Calculated properties

1. Nb6VGa in Pm-3: DFT-r2SCAN Ga 4p orbital occupancy per atom 2.4, band center ε_4p − E_F of occupied Ga states -2.51 eV
2. Ba2MnS3F2 in No. 62: DFT-r2SCAN F 2p orbital occupancy per atom 5.8, normalized first moment of the occupied F 2p projected density of states about the VBM -4.47 eV
3. Y2BiSbO8 in Cmmm: DFT-r2SCAN Sb 5s orbital occupancy per atom 0.7, normalized first moment of the occupied Sb 5s projected density of states about the VBM -7.62 eV, Sb 5p orbital occupancy per atom 1.1, normalized first moment of the occupied Sb 5p projected density of states about the VBM -4.35 eV, O 2p orbital occupancy per atom 5.0, normalized first moment of the occupied O 2p projected density of states about the VBM -2.08 eV
4. Zr2GaGe in P21/m: DFT-r2SCAN Zr 4d orbital occupancy per atom 3.1, band center ε_4d − E_F of occupied Zr states -1.89 eV, Ga 4s orbital occupancy per atom 1.1, band center ε_4s − E_F of occupied Ga states -6.78 eV, Ga 4p orbital occupancy per atom 2.3, band center ε_4p − E_F of occupied Ga states -2.75 eV